{"compound": "AgHg2ScSe4", "space_group": "I-42m", "method": "HSE", "formation energy from the elements [eV per atom]": -0.73}
{"compound": "WVSi2C4", "space_group": "P3m1, #156", "method": "r²SCAN", "formation energy from the elements [eV per atom]": 0.03}